| crystal | case | theory | remark | result |
|---|---|---|---|---|
| orthorhombic ferrous disulfide | neutral iron vacancy (V(Fe)), 24-site supercell, μ_Fe at the Fe-rich limit | PET-OMat-S (machine-learned potential) | - | defect formation enthalpy ΔH_f 2.37 eV |
| Ta-W-Mn compound Ta3WMn2 | (101) thin film, around 12 Å thick, {310} surface in the parent cubic setting | HSE06 hybrid DFT | doubtful: the result may owe much to the strain of another method's geometry | workfunction 4.16 eV |